Simulation summary

When Mo(CO)₆(g) + 2 SiH₄(g) → MoSi₂(s) + 6 CO(g) + 4 H₂(g) is calculated with optB88-vdW//rev-vdW-DF2 (remark: this method missed its lab check, putting depositions too far uphill), the electronic reaction energy ΔEr is 3.69 eV, the ΔG_rxn (200 °C, each gas at 1 bar) is -1.06 eV, the ΔG_rxn (300 °C, each gas at 1 bar) is -1.95 eV and the ΔG_rxn (400 °C, each gas at 1 bar) is -2.85 eV.

When the Ar–Ru pair (neutral atoms, isolated) (lowest electronic state found, classical scattering by the repulsive part of the potential, by centre-of-mass energy) is calculated with scalar-relativistic r²SCAN (remark: not checked against measurements), the transport cross-section σtr at E = 100 eV is 3.87 Å², the transport cross-section σtr at E = 300 eV is 2.39 Å², the transport cross-section σtr at E = 1000 eV is 1.27 Å² and the transport cross-section σtr at E = 3000 eV is 0.620 Å².

We ran RPBE//r²SCAN+rVV10 on the etch step *WCl3 + *Cl → WCl4(g) (the W is an adatom, and takes Cl from the terrace) on W(110) with 3.5 Cl per nm² on its terrace (1.13 nm² cell) (remark: not checked against measurements; a structure isn't fully relaxed; the open-shell product is less sure) and found that its desorption energy of the volatile product is 3.41 eV.

We ran transition-state theory on rev-vdW-DF2//r²SCAN+rVV10 on 1,2-ethanedithiol adsorbed on bare TiN(100) slab (1.16 nm² cell, gas at 10 Pa) (remark: not checked against measurements; its electronic state is in doubt) and found that its log₁₀ of the equilibrium fractional surface coverage of the undissociated molecule at 250 °C, reactions excluded is -3.3.

We ran one-shot HSE06 on r²SCAN+rVV10 orbitals and geometries on a free-standing (111) film of 3 cation layers cut from polar orthorhombic (Pca21) Hf0.5Zr0.5O2 (polar axis c, Hf and Zr in alternate planes, with 4 × (O replaced by 2 F) on each face per 45 Å² cell) (remark: not checked against measurements; includes the effect of the field from its faces' net charge; it may have no barrier to the lower form; only metastable) and found that its surface excess energy per unit area, averaged over the top and bottom surfaces and referenced to the crystal and free HF and H₂O at 0 K is -0.731 J m⁻², its total energy referenced to the monoclinic (P21/c) bulk crystal and isolated HF and H₂O at T = 0 K is -279.0 meV per cation and its E(products) − E(reactants) per O replaced by 2 F when the clean slab reacts with HF and liberates H₂O is -1.394 eV.

When CH2NH adsorbed on Ni/Si-terminated NiSi(010) (axes b < a < c) is calculated with rev-vdW-DF2 (remark: this method missed its lab check), the ΔE_ads (negative for stable adsorption) is -2.48 eV and the energy of formation from CH₄(g), NH₃(g) and H₂(g) is -0.07 eV.

We ran r²SCAN+rVV10 on rescaled r²SCAN geometries on interstitial C in Pt (Fm-3m) (under 1 bar each of CH4 and H2, if no compound forms) (remark: the same calculation in r2SCAN missed its lab check on heats of solution; run without spin, though r2SCAN would give the crystal moments) and found that its log₁₀ solubility of C (C/host atomic ratio) at 100 °C is -28.9, its log₁₀ solubility of C (C/host atomic ratio) at 400 °C is -13.6 and its log₁₀ solubility of C (C/host atomic ratio) at 800 °C is -6.3.

When an In atom (bonded to 5 O; 3.64 Å from the defect) at interstitial H (charge +1; as a hydroxyl; nearest metals In at 2.6 Å, In at 2.7 Å, In at 2.9 Å, In at 3.0 Å and In at 3.2 Å) in indium zinc oxide (amorphous, 5 In per 1 Zn) is calculated with r²SCAN (remark: such values missed their lab check, which had only other elements; a learned potential made the glass), the ¹¹⁵In quadrupole coupling C_Q (eQV_zz/h) is -192 MHz and the asymmetry parameter η of the electric field gradient tensor is 0.84.

When the reaction CH3N(CH2)CH3* + O* → CH3N(CH)CH3* + OH* on Ru(0001) is calculated with r²SCAN+rVV10//rev-vdW-DF2 (remark: not checked against measurements), the reaction energy E_rxn, non-interacting separate adsorbates is 0.55 eV.

When an isolated slab with 6 metal-atom layers built from bulk antipolar Pbca HfO₂ in the (100) orientation (indexed on a 10.0 × 5.2 × 5.0 Å cell, with 2 × (O added as a peroxide) on each face per 26 Å² cell) is calculated with r²SCAN+rVV10 (remark: not checked against measurements; the k-mesh can miss a band edge), the bulk-based electron affinity of the surface with the higher vacuum level is 4.79 eV and the electron affinity (EA) based on the bulk conduction band edge, on the side where the vacuum level is lower is 3.47 eV.

We ran PBEsol ΔSCF on r²SCAN+rVV10 geometries on a Cl atom (in AlCl; bonded to Al) of the adsorbed product of the step O-H* + O-AlMeCl* → (O)2AlCl* + CH4 (earlier: AlMe2Cl monomer binds at O-H and loses Me as CH4) on am-SiO₂ with a surface OH concentration of 4.1 per nm² (coverage 0.69 per nm²) (remark: not checked against measurements; one small patch, and a learned potential made the glass; the surface is metastable, as it has a lower form; the product may have lower forms) and found that its core-level Cl 2p3/2 binding-energy shift (relative to Cl bonded to Al in gaseous AlMe2Cl) is -0.43 eV.

We ran ωB97M-V//ωB97X-D3(BJ) on gaseous MnI2 (name: manganese diiodide) (remark: not checked against measurements) and found that its adiabatic electron affinity (AEA) is 1.83 eV.

We ran r²SCAN on an In atom (bonded to 5 O; 2.62 Å from the defect) at interstitial H (charge -1; as a hydroxyl; nearest metals In at 2.6 Å, In at 2.7 Å, Ga at 2.8 Å, In at 2.8 Å and In at 3.0 Å) in amorphous In-Ga oxide (In:Ga = 1:1) (remark: such values missed their lab check, which had only other elements; a learned potential made the glass; the structure isn't a minimum in HSE06; metals trap two of the electrons, and in HSE06 such forms are almost never as stable as charge +1; includes a lasting rearrangement of the glass; the sign means little, as η is near 1) and found that its ¹¹⁵In quadrupole coupling C_Q (eQV_zz/h) is 295 MHz and its asymmetry parameter η of the electric field gradient tensor is 0.98.

When the aqueous etching reaction in which HF acts with ethanoic acid to split the Si–N bond of SiF₃-N(SiH₃)₂ (a model cluster for Si3N4) (3 further explicit waters, etchant at 1 mol/L, its parts already together, associative path) is calculated with PBE0-D3(BJ)/SMD//B3LYP-D4 (remark: this method missed its lab check; in ωB97M-V/SMD it lies below a neighboring minimum, so is no barrier from that side), the free energy of the H-transfer transition state TS4 relative to the isolated reactants at 25 °C is -17.2 kJ mol⁻¹.

We ran TASK on a stack of SiO2 on Si(001) under 1.5% biaxial compression (interface 1) (remark: one small model of the interface; the same calculation in HSE06 missed its lab check) and found that its valence band discontinuity, Ev(Si) − Ev(amorphous SiO₂) is 3.38 eV and its conduction band offset, EC(a-SiO₂) − EC(Si) is 4.32 eV.

When a Ga atom (with a share of the trapped electrons; neighbours O at 1.82, 1.95 and 1.95 Å; nearest metal Zn at 2.81 Å; 1.39 Å from the defect) at an O vacancy (charge 0; the missing O was bonded to 2 In, 1 Ga and 1 Zn; nearest metals Ga at 1.4 Å, In at 2.0 Å, Zn at 2.5 Å, In at 2.7 Å and Zn at 3.2 Å) in amorphous InGaZnO₄ is calculated with HSE06 on r²SCAN geometries (remark: such values missed their lab check; a learned potential made the glass), the C_Q(⁷¹Ga) is -21.1 MHz and the asymmetry parameter η of the electric field gradient tensor is 0.18.

When h-BN-like ZnO with 8.33% Cd substitution on the cation sublattice, layers constrained to be planar (stress-free, one quasi-random Zn44Cd4O48 cell) is calculated with PBEsol (remark: not checked against measurements), the lattice parameter a is 3.443 Å and the c is 4.521 Å.

We ran harmonic transition-state theory on rev-vdW-DF2 on the dissociation step *CCHCHCHCC → *CCHCHCHC + *C on the (111) facet of Al₃Sc terminated by both Al and Sc (remark: this method missed its lab check on barriers; an adsorbed atom has sunk below the surface) and found that its log10 of the reverse rate coefficient in s⁻¹ per surface site at 300 °C, for unit coverages of the reacting species is 2.7.

When tetragonal ZrNi₂Al₅ (#139) is calculated with RPBE + Boltzmann transport (remark: the same calculation in r2SCAN missed its lab check), the electron-phonon resistivity at 295 K along [100] is 12.3 μΩ·cm, the phonon-limited electrical resistivity along c at 295 K is 27.9 μΩ·cm and the orientationally averaged phonon-limited resistivity at 295 K is 15.2 μΩ·cm.

When the reaction Si-H* + SiHCl3 → Si-Cl* + SiH2Cl2 (ligand's swap with surface hydrogen) on Si(100)-(2×1) with a monolayer of hydrogen (one H on every dimerized Si) (1.18 nm² cell) is calculated with r²SCAN+rVV10 (remark: its k-points omit Γ, so the gap may be too wide), the pre-reaction HOMO level of the slab relative to E_vac is -5.25 eV, the lowest unoccupied eigenvalue of the slab prior to the step (E_vac = 0) is -3.56 eV and the post-reaction HOMO level of the slab relative to E_vac (any gaseous by-product removed) is -5.46 eV.

We ran PBEsol on r²SCAN+rVV10 geometries on Zr in place of Nb at the 180° domain wall on (11-20) in R3c LiNbO3 (the Y wall, charge -1, defect at (0.5, 0.5, 0.5) of the non-polar parent's rhombohedral cell, one defect per 82 Å² of wall) (remark: not checked against measurements; uncorrected for its images' field, which can attract the wall) and found that its activation energy of the single wall step that crosses the defect, taken in the easier direction is 0.112 eV, its energy barrier for the domain wall to step through the defect in the harder direction is 0.113 eV, its overall energy barrier for the domain wall to pass the defect, easier direction is 0.261 eV and its maximum cumulative energy rise as the domain wall passes the defect, harder direction is 0.262 eV.

When slip by 1/6[11-2] on (111) in GaSb (F-43m) (in the glide set, with 2×10²⁰ free holes per cm³) is calculated with PBEsol on r²SCAN geometries (remark: not checked against measurements), the unstable SFE with out-of-plane relaxation only is 1020 mJ/m² and the generalized stacking fault energy (GSFE) at the end of the slip path, relaxed only normal to the fault plane is 43.3 mJ/m².

When the reaction CoOF₂(g) → CoF₂(g) + O(g) is calculated with ωB97M-V//ωB97X-D3(BJ) (remark: not checked against measurements; unsure, as CCSD(T) disagrees), the bond cleavage energy at 0 K is 1.41 eV.

We ran ωB97M-V//ωB97X-D3(BJ) on gaseous ZnEt(OMe) (name: ethyl(methoxo)zinc) (remark: the ion is at best metastable) and found that its Zn 4s component of the MO hosting the attached electron after geometry relaxation of the anion is 40 %, its C 2p component of the MO hosting the attached electron after geometry relaxation of the anion is 11 %, its C 2s component of the MO hosting the attached electron after geometry relaxation of the anion is 5 %, its O 2p component of the MO hosting the attached electron after geometry relaxation of the anion is 5 %, its contribution from outside the free atoms' occupied shells to the extra electron's orbital in the optimised anion is 34 % and its rms radius of the anion orbital holding the extra electron after geometry relaxation is 2.5 Å.

When the gas-phase reaction Zn(C2H5)Br → ZnHBr + C2H4 is calculated with optB88-vdW//PBE0-D3(BJ) (remark: the same calculation in ωB97M-V missed its lab check on main-group barriers), the activation enthalpy of an individual reaction step at 298 K is 206.9 kJ mol⁻¹.

When a Ga atom (bonded to 4 O; 3.23 Å from the defect) at an O vacancy (charge 0; the missing O was bonded to 1 Ga and 3 Zn; nearest metals Zn at 2.1 Å, Zn at 2.1 Å, Zn at 2.5 Å, Ga at 2.6 Å and Ga at 3.1 Å) in amorphous phase of In-Ga-Zn-O with 1:3:6 cation stoichiometry is calculated with r²SCAN (remark: not checked against measurements; a learned potential made the glass; with the core hole its sign may differ), the Ga 1s binding energy shift without final-state effects, relative to the Ga average in the defect-free film is 0.30 eV and the initial-state ΔBE(Ga 1s) vs. the same atom without the defect is 0.04 eV.

When the gas-phase reaction GaCl2(NEt2) → GaCl(NEt2) + Cl is calculated with a collision-limit estimate on PBE0-D3(BJ) (remark: not checked against measurements), the upper bound on log10(k∞/s⁻¹) at 200 °C is -28.5, the upper bound on log10(k∞/s⁻¹) at 300 °C is -20.5 and the upper bound on log10(k∞/s⁻¹) at 400 °C is -14.9.

When the gas-phase ligand exchange MoH2Cp2 + SiH2Cl2 → MoHCp2Cl + SiH3Cl is calculated with r²SCAN-D4//ωB97X-D3(BJ) (remark: not checked against measurements), the enthalpy of activation at 298 K (singlet pathway, from separated reactants) is 126.0 kJ mol⁻¹.

When conversion of surface-bound cyclo[C(CC)CHCH(O)CHCHCH] to cyclo[C(CC)CCH(O)CHCHCH] by O adatoms, with OH* as co-product, on Mo(111) is calculated with optB88-vdW//rev-vdW-DF2 (remark: not checked against measurements), the reaction energy E_rxn, non-interacting separate adsorbates is 0.27 eV.

We ran PBE0-D3(BJ) on gaseous In(iBu)3 and found that its R(In-C), central atom-ligand is 2.190 Å, its q_IAO of the central In is 0.87 e and its QTAIM atomic charge q(In) at the central atom is 1.20 e.

When the Cs–Hg pair (neutral atoms, isolated) (lowest electronic state found, spin-unrestricted) is calculated with scalar-relativistic LDA (remark: unlike r2SCAN's), the number of excess majority-spin electrons at a distance of 0.8 Å is 3.

We ran B3LYP-D4/C-PCM on the aqueous cleavage of the Ge-O bond of Ge(OH)3-OGe(OH)3 (a cluster model of GeO2) by HBr (3 further explicit waters, etchant at 1 mol/L, its parts already together, associative path) (remark: this method missed its lab check) and found that its ΔG(lower → upper point) at T = 25 °C using the barrier-determining pair from ωB97M-V is 26.7 kJ mol⁻¹.